{"formula": "BaAlSi₅O₂N₇", "sg": "#1", "xc": "r2SCAN", "remark": "signs depend on the cell's orientation", "ionic contribution to the Pockels coefficient r22 [pm/V]": 2.94, "ionic contribution to the Pockels coefficient r33 [pm/V]": -2.04, "ionic contribution to the Pockels coefficient r12 [pm/V]": -1.21, "ionic contribution to the Pockels coefficient r11 [pm/V]": 1.91, "ionic contribution to the Pockels coefficient r13 [pm/V]": 1.14, "ionic contribution to the Pockels coefficient r61 [pm/V]": -0.70}
{"formula": "Mg₂InTaO₆ (magnesium indium tantalum oxide)", "sg": "#146", "xc": "r2SCAN", "remark": "signs depend on the cell's orientation", "ionic contribution to the Pockels coefficient r33 [pm/V]": 4.35, "ionic contribution to the Pockels coefficient r51 [pm/V]": 1.17, "ionic contribution to the Pockels coefficient r22 [pm/V]": -0.59, "ionic contribution to the Pockels coefficient r13 [pm/V]": -0.87, "ionic contribution to the Pockels coefficient r11 [pm/V]": -0.32, "ionic contribution to the Pockels coefficient r41 [pm/V]": -0.09}